{"formula": "Sc₆Se₂S₃", "sg": "C2/m, monoclinic", "xc": "PBEsol", "cell volume per atom [Å³ per atom]": 19.2}
{"formula": "Hf₂NbCN₂", "sg": "I4mm, tetragonal", "xc": "PBEsol", "cell volume per atom [Å³ per atom]": 11.4}
{"formula": "intermetallic Pd₄Al", "sg": "P2₁3, cubic", "xc": "r2SCAN", "cell volume per atom [Å³ per atom]": 14.7}
{"formula": "La4As2SbP", "sg": "P4/mmm", "xc": "PET-MAD-S 1.6 (machine-learned potential)", "cell volume per atom [Å³ per atom]": 30.2}
{"formula": "indium nickel fluoride InNiF₆", "sg": "R3̄, rhombohedral", "xc": "r2SCAN", "cell volume per atom [Å³ per atom]": 12.8}
{"formula": "Th₄PNAs₂O₂", "sg": "Pm, monoclinic", "xc": "r2SCAN", "remark": "doubtful: this method may have relaxed the cell to another structure than the given one", "cell volume per atom [Å³ per atom]": 22.6}
{"formula": "intermetallic Pt₂In₃", "sg": "C2/m, monoclinic", "xc": "r2SCAN", "cell volume per atom [Å³ per atom]": 20.1}
{"formula": "intermetallic SrMgAu₅", "sg": "I4̄m2, tetragonal", "xc": "r2SCAN", "cell volume per atom [Å³ per atom]": 20.2}
{"formula": "Pb4SnS5", "sg": "I4/m", "xc": "r2SCAN+rVV10", "cell volume per atom [Å³ per atom]": 25.8}
{"formula": "Al₈C₂S₅O₃", "sg": "P1, triclinic", "xc": "PBEsol", "cell volume per atom [Å³ per atom]": 16.1}
{"formula": "ordered Cd₀.₂Zn₀.₈O", "sg": "I4̄, tetragonal", "xc": "r2SCAN", "cell volume per atom [Å³ per atom]": 12.7}
{"formula": "intermetallic CoNiAgAl₃", "sg": "I4/mmm, tetragonal", "xc": "LDA", "cell volume per atom [Å³ per atom]": 12.5}